Simulation summary

With r2SCAN molecular dynamics, we obtain for one impact of a neutral 25 eV H atom on reconstructed bare β-Si₃N₄(0001) (impacting along the normal, with in-plane distances of 1.78 Å from N (0.8 Å below the surface top) and 0.46 Å from Si (1.9 Å below the surface top), at 0 K) (remark: one trajectory, not a mean) a final Ek(remaining atoms) at t = 85 fs of 0.82 eV, a final potential energy gain after 85 fs of 0.66 eV and a total energy absorbed by the damping that represents the bulk at the final time of 85 fs of 0.46 eV.
With r2SCAN molecular dynamics, we obtain for one impact of a neutral 50 eV Ar atom on isolated h-BN monolayer (incident at 75° from the normal, on a line that passes 1.94 Å from N at the top and 1.56 Å from B at the top, slab at 0 K) (remark: one trajectory, not a mean) a final Ek(remaining atoms) at t = 181 fs of 2.11 eV, a final potential energy gain after 181 fs of 1.94 eV and a total energy absorbed by the damping that represents the bulk at the final time of 181 fs of 0.22 eV.